Calculated properties

Task: estimate the PBEsol on HSE06 geometries result for Zn on Si's site next to a vacancy of Si in diamond cubic Si in Fd-3m (charge -1, spin 1/2, about Cs symmetry).
Answer: net spin on all the Si atoms 0.98 electrons and net spin on all the Zn atoms 0.02 electrons